DFT results

r2SCAN on r2SCAN+rVV10 geometries predicts that a surface O atom (bonded to 3 Hf, and to Hf of the adsorbate; 1.2 Å below the adsorbate-free surface's top heavy atom) beside reacted HfCl4 (split into Cl3Hf (on Hf and O) and Cl (on Hf)) on clean amorphous HfO2 surface (surface coverage 0.84 nm⁻²) (remark: one small patch, and a learned potential made the glass; other products may be lower) has a Bader charge of O (ground state) of -1.37 e and a Bader charge of O (with the core hole, counting its charge) of -0.84 e.
r2SCAN gives a defect pair of a F-on-O substitution and a Zr-on-Y substitution in bixbyite O3Y2 (defect charge 0, Y site with CN = 6, host d(Y–O) = 2.25–2.33 Å) a Bader charge of O (one atom 3.2 Å from the defect's centre) of -1.43 e, a Bader charge of Y (one atom 3.3 Å from the defect's centre) of 2.20 e, a Bader charge of O (one atom 3.4 Å from the defect's centre) of -1.47 e, a Bader charge of O (one atom 3.5 Å from the defect's centre) of -1.47 e, a Bader charge of O (mean over 2 atoms 3.7 Å from the defect's centre) of -1.47 e and a Bader charge of O (one atom 4.5 Å from the defect's centre) of -1.46 e.